First-principles data

With r²SCAN+U, we obtain for BiCoPdO₆ (bismuth cobalt palladium oxide) (P3̄1c) a formation enthalpy of -0.88 eV atom⁻¹. With r2SCAN meta-GGA, we obtain for SiP₂O₇ (P1̄) a formation enthalpy of -2.51 eV atom⁻¹. With r²SCAN+U, we obtain for weberite GaMnNa₂F₇ a formation enthalpy of -2.99 eV atom⁻¹. Calculations on Y2Mg3Co2 (Cmmm) with r2SCAN meta-GGA yield a formation enthalpy of -0.09 eV atom⁻¹. Calculations on MgNiP (magnesium nickel phosphide) (P6̄2m) with r2SCAN meta-GGA yield a formation enthalpy of -0.63 eV atom⁻¹. Calculations on intermetallic CuZn₂Ga₈ (P4/mmm) with r2SCAN meta-GGA yield a formation enthalpy of 0.09 eV atom⁻¹. With r²SCAN+U, we obtain for Cs2Mg3NpF12 (R-3m) a formation enthalpy of -3.69 eV atom⁻¹. Calculations on InTa₅S₈ (indium tantalum sulfide) (C2/m) with r2SCAN meta-GGA yield a formation enthalpy of -1.06 eV atom⁻¹. Calculations on RbAgTe (rubidium silver telluride) (Pmma) with r²SCAN+rVV10 yield a formation enthalpy of -0.68 eV atom⁻¹. Calculations on intermetallic MnPt₄ (I4/m) with r2SCAN meta-GGA yield a formation enthalpy of -0.35 eV atom⁻¹. Calculations on BaPd3Sn2 (P6mm) with r2SCAN meta-GGA yield a formation enthalpy of -0.66 eV atom⁻¹. Calculations on Eu₆TeO₁₂ (R3̄) with r2SCAN meta-GGA yield a formation enthalpy of -2.84 eV atom⁻¹.